Simulation summary

According to vdW-DF2, a titanium atom occupying a calcium lattice site (site 3 of 3) in 5H-CaAlSi (space group P6̄m2, No. 187) (1 in every 15 substituted) has a mean density of states in a window of roughly ±0.4 eV centred on E_F of 0.345 states/eV per atom.

According to HSE12s, neutral interstitial calcium in Sr₂CaAu₄Ga₃ (space group P4̄m2, No. 115) (30-atom host supercell) has a mean density of states in a window of roughly ±0.4 eV centred on E_F of 0.405 states/eV per atom.

At the hybrid DFT (HSE06) level, substitutional tin (site 1 of 2) in 4H hexagonal Ag (1 in every 36 substituted) (remark: doubtful) shows a substitution energy E_sub of -0.42 eV.

At the hybrid DFT (HSE06) level, a (100) film of Pt2ZnGa2 (about 14 Å thick (on the ordered crystal's own axes), with Sn for the outermost Ga) shows a computed band gap of 0.00 eV.

According to N12-SX, a 2D sheet of BiSbS₃ (space group C2/m, No. 12) (thickness 1 layer) has an EA of 4.38 eV.

At the hybrid DFT (HSE06) level, CuCdAlS₃ (010) (space group Cm, No. 8) (film thickness 5.7 Å) shows a γ_surf of 0.49 J m-2.

According to DFT-PBEsol, SrLaPd₂As₂ (112̄0) (space group P3̄m1, No. 164) (film thickness 4.3 Å) has a work function Φ of 3.98 eV.

According to rev-vdW-DF2, MnNiN₂ (110) (space group I4̄2d, No. 122) (film thickness 9.0 Å) has a work function Φ of 5.28 eV.

According to hybrid DFT (HSE06), the (110) surface of NbCu2Zn3 (space group P4/mmm) (4.0 Å film) has a work function Φ of 4.23 eV.

According to DFT (r2SCAN), a neutral vacancy on the palladium sublattice in V₃PdCu (space group I4mm, No. 107) (25-atom host supercell) has a mean density of states in a window of roughly ±0.4 eV centred on E_F of 0.878 states/eV per atom.

According to PET-MAD-S 1.6 (machine-learned potential), Cu₈Sb (space group I4/mmm, No. 139) has a formation energy per atom of 0.07 eV atom⁻¹.

At the MACE-MPA-0 (machine-learned potential) level, Ta₂NbAsP₂ (010) (space group Amm2, No. 38) (film thickness 19.9 Å) shows a γ_surf of 2.16 J m-2.